* Sn₄SbAs₅ (No. 139): r2SCAN bulk modulus 72 GPa